{"compound": "CuAl2-type AgIn2", "method": "BEEF-vdW", "DOS within ~0.2 eV of E_F [states/eV per atom]": 0.439}
{"compound": "ScHgGaAl", "space_group": "Pmmm, no. 47", "method": "HSE06", "v_t (polycrystal) [km/s]": 2.562, "elastic Debye temperature θ_D [K]": 320.1}
{"compound": "SrAg2Au2", "space_group": "I4/mmm, no. 139", "method": "MS-PBEl", "DOS within ~0.2 eV of E_F [states/eV per atom]": 0.385}
{"compound": "Rb2SiH6", "space_group": "Fm-3m, no. 225", "method": "LDA", "bulk modulus [GPa]": 24}